Q: What does WC give for Sc₅Co₄Pb in No. 123?
A: The density of states N(E) averaged over approximately E_F ± 0.2 eV is 0.504 states/eV per atom, the spin polarization near E_F is 8.20 % and the largest atomic spin magnetic moment is 0.394 Bohr magnetons.

Task: estimate the v2-sregTM result for CuPd2In2 in P-3m1.
Answer: density of states N(E) averaged over approximately E_F ± 0.2 eV 0.418 states/eV per atom

Q: What does SOGGA11 give for CsIn₂P in No. 141?
A: The density of states N(E) averaged over approximately E_F ± 0.2 eV is 0.661 states/eV per atom.

Task: estimate the sX-LDA result for ZrTa3 in Fm-3m.
Answer: density of states N(E) averaged over approximately E_F ± 0.2 eV 1.349 states/eV per atom and Fermi velocity averaged over the Fermi surface 5.406 10⁵ m/s

Task: estimate the GGA-PBEsol result for Co₄Ga₃Ge in No. 166 (cell parameters taken from Co₄Ga₃Sn).
Answer: density of states N(E) averaged over approximately E_F ± 0.2 eV 0.533 states/eV per atom, spin polarization near E_F 43.27 %, arithmetic mean of the Voigt and Reuss shear moduli 54.26 GPa, Hill Young's modulus E_H 143.8 GPa, elastic stiffness coefficient c11 227.2 GPa and elastic stiffness coefficient c12 105.9 GPa

Task: estimate the DFT-LDA result for γ-Cu₃Sn in No. 225 (at p = 8 GPa).
Answer: density of states N(E) averaged over approximately E_F ± 0.2 eV 0.203 states/eV per atom and Fermi velocity averaged over the Fermi surface 12.70 10⁵ m/s

Q: What does GGA-PBEsol give for ordered Ta₃Ga₀.₅Al₀.₅ in No. 187?
A: The density of states N(E) averaged over approximately E_F ± 0.2 eV is 1.346 states/eV per atom.

Task: estimate the MS0 result for Cs₂LiVI₆ in No. 164 (uniaxial strain ∥ [0001]: +1%).
Answer: density of states N(E) averaged over approximately E_F ± 0.2 eV 0.509 states/eV per atom, spin polarization near E_F 99.96 % and largest atomic spin magnetic moment 2.027 Bohr magnetons

Task: estimate the OFR2 result for Co₃Pt₂Ni in No. 156 (cell parameters taken from Ru₃Pt₂Ni).
Answer: density of states N(E) averaged over approximately E_F ± 0.2 eV 0.994 states/eV per atom, spin polarization near E_F -63.88 % and largest atomic spin magnetic moment 2.063 Bohr magnetons

Q: What does GFN1-xTB (tight binding) give for TiNbS in No. 129 (remark: doubtful: it relaxed to a cell whose proportions differ from the given one's by over 8%)?
A: The density of states N(E) averaged over approximately E_F ± 0.2 eV is 1.934 states/eV per atom, the arithmetic mean of the Voigt and Reuss shear moduli is 65.90 GPa, the Hill Young's modulus E_H is 163.5 GPa, the elastic stiffness coefficient c11 is 145.1 GPa, the elastic stiffness coefficient c12 is 75.03 GPa and the elastic stiffness coefficient c13 is 69.75 GPa.

Q: What does WC give for Cu₇Ag₂ in No. 162 (shear strain of +4.5% between the [0001] and [11̄00] directions)?
A: The density of states N(E) averaged over approximately E_F ± 0.2 eV is 0.264 states/eV per atom.

Q: What does GGA-PBEsol give for Pb₂SiGe₂ in No. 8 (uniaxial strain ∥ [100]: +2%) (remark: doubtful: the k-mesh, or the interpolation on it, may be too coarse)?
A: The density of states N(E) averaged over approximately E_F ± 0.2 eV is 0.177 states/eV per atom.